Calculated properties

Task: estimate the DFT (PBE) result for the thorium iridium arsenide ThIrAs in P6₃/mmc.
Answer: ΔHf -1.06 eV per atom

Q: What does r2SCAN meta-GGA give for LiRuIn2 in Fm-3m?
A: The solar absorptance αs (flat surface) is 36 %, the −Re(ε)/Im(ε) at a wavelength of 633 nm is 0.45, the reflectivity at 633 nm is 58 %, the visible light transmittance of a film 10 nm thick is 35 %, the polarised reflectance contrast ΔR at 633 nm is 0 points and the second-highest principal plasma energy divided by the highest is 1.

Task: estimate the an optimally tuned hybrid with spin-orbit coupling result for the potassium magnesium arsenide KMgAs in P4/nmm.
Answer: calculated band-gap energy 2.41 eV

Q: What does r2SCAN meta-GGA give for the calcium nitride CaN₂ in Pa3̄?
A: The volume per atom is 14.4 Å³/atom.

Q: What does DFT (PBEsol) give for ZnB₂N₂ in P3̄m1 (wavelength: 633, thickness: 10)?
A: The lowest plasma energy ħω_p over all polarisations is 0.01 eV, the photon-energy span of the optically clear window above the lowest-lying plasmon mode is 0.22 eV, the reflectivity at 633 nm is 25 %, the −Re(ε)/Im(ε) at a wavelength of 633 nm is 0.00, the lightness L* is 64 and the colour coordinate a* is -14.

Q: What does r2SCAN meta-GGA give for the potassium cobalt phosphide KCo₂P₂ in I4/mmm?
A: The lowest principal value of ρe-ph at 300 K from the r2SCAN functional is 12.13 μΩ-cm, the resistivity anisotropy ρ_max/ρ_min (r2SCAN) is 18.52, the Ziman resistivity ρe-ph at T = 77 K (r²SCAN) is 1.79 μΩ-cm, the r2SCAN phonon-limited TCR at 300 K is 0.40 % per K, the Drude relaxation time at 300 K (r2SCAN) is 25.0 fs and the intraband plasma energy at the r2SCAN level is 3.32 eV.

Q: What does PBEsol with the coupling to phonons give for the lead niobium sulfide PbNbS₂ in P6₃/mmc?
A: The linear specific heat coefficient is 3.17 mJ/(mol K²).

Q: What does PET-MAD, in a cluster expansion on structures that the potential relaxed and DFT didn't give for the sodium aluminum germanide NaAl₅Ge in P4/nmm (pair: Al Ge)?
A: The fraction of antisite defects at 1000 K (ML potential cluster expansion) is 0.1 % and the E_ord (MLIP-CE) is 143 meV atom⁻¹.

Q: What does a learned potential, on a structure that the potential relaxed and DFT didn't give for the bismuth nickel iodide BiNiI in P4/nmm?
A: The mean atomic volume of the structure optimised with a machine-learned potential and not with DFT is 25.41 Å³/atom, the energy of formation ΔEf from a machine-learned interatomic potential at the geometry optimized with that potential rather than DFT is 0.061 eV per atom and the MLP-predicted formation energy with respect to competing phases for a structure relaxed by the MLP only, without DFT is 255 meV atom⁻¹.

Task: estimate the r2SCAN meta-GGA result for Heusler YPd₂Pb in Fm3̄m.
Answer: ΔHf -0.74 eV per atom

Q: What does r2SCAN meta-GGA give for the beryllium sulfide BeS₂ in I4̄2d?
A: The magnetization M is 0.00 Bohr magnetons per atom.

Task: estimate the r2SCAN meta-GGA result for the sodium lead phosphide NaPbP in R3m.
Answer: ΔHf -0.30 eV per atom

Task: estimate the r2SCAN meta-GGA result for intermetallic Th₄In₃ in I4̄3d.
Answer: magnetization M 0.00 Bohr magnetons per atom

Task: estimate the r2SCAN meta-GGA result for the potassium scandium telluride KScTe₂ in R3̄m.
Answer: high-frequency dielectric constant 7.02, lowest zone-center optical phonon frequency 93 cm-1, max. Gamma-point phonon frequency (incl. LO/TO splitting) 248 cm-1, lowest IR-active phonon frequency 97 cm-1 and zero-frequency birefringence 1.33

Q: What does r2SCAN meta-GGA give for Ti2Re in I4/mmm?
A: The calculated band-gap energy is 0.00 eV.

Task: estimate the r2SCAN meta-GGA result for intermetallic Ni₂ZrAl in P6₃/mmc (NM calculation).
Answer: ΔHf -0.64 eV per atom